DFT (LDA) predicts that tetragonal MgLaLuO4 (I4mm) has a computed minimum direct energy gap of 2.876 eV.
GLLB-SC gives orthorhombic zinc silicon nitride (uniaxial ε_[001] = -3%, ε_⊥ = 0) a computed minimum direct energy gap of 5.656 eV.
DFT-PBEsol predicts that a sheet of SnS has a computed minimum direct energy gap of 1.284 eV.
HSE06@PBE predicts that rhombohedral CdBr2 (cadmium(II) bromide) (R-3m) (same cell size and shape as CdCl2) has a computed minimum direct energy gap of 4.062 eV. In the lab, unstrained CdBr2 (R-3m) shows a band gap of 4.47 eV.